Task: estimate the r2SCAN+D3(BJ) result for monoclinic ordered In0.5Al0.5Cl3 (C2) (under biaxial strain of -0.5% in the (001) plane).
Answer: strain energy 0.299 meV/atom and mean biaxial stress (tension positive) -0.396 GPa

Q: What does PET-OMAD-S (machine-learned potential) give for monoclinic Cd5ZnSeS3Te2 (Cm) (under biaxial strain of -1% in the (010) plane)?
A: The strain energy is 1.267 meV/atom and the mean biaxial stress (tension positive) is -0.736 GPa.

Task: estimate the r²SCAN result for Mg2CdZnO4 (Cm) (-0.5% biaxial strain in the (001) plane).
Answer: strain energy 0.317 meV/atom and mean biaxial stress (tension positive) -0.793 GPa

Task: estimate the r²SCAN result for orthorhombic ordered Sc0.25Ga0.25Al0.5N (Pmm2) (under biaxial strain of +4.5% in the (001) plane).
Answer: strain energy 26.97 meV/atom and mean biaxial stress (tension positive) 7.722 GPa

Q: What does GGA-PBEsol give for monoclinic K2Li2PtO4 (C2/m) (uniaxially strained by +1% along [001], zero transverse strain)?
A: The strain energy is 0.440 meV/atom and the uniaxial stress (tension positive) is 1.171 GPa.

Q: What does DFT-LDA give for Mg2Pb3S3Se2 (R-3m) (-1% biaxial strain in the (10-10) plane)?
A: The strain energy is 1.694 meV/atom and the mean biaxial stress (tension positive) is -1.172 GPa.

Task: estimate the SevenNet-0 (machine-learned potential) result for orthorhombic LaBiAl2O6 (Imm2) (uniaxially strained by +3% along [100], zero transverse strain).
Answer: strain energy 8.405 meV/atom and uniaxial stress (tension positive) 7.804 GPa

Q: What does MACE-MPA-0 (machine-learned potential) give for hexagonal ZnTe (P6_3mc) (under biaxial strain of +3% in the (11-20) plane)?
A: The strain energy is 13.70 meV/atom and the mean biaxial stress (tension positive) is 2.395 GPa.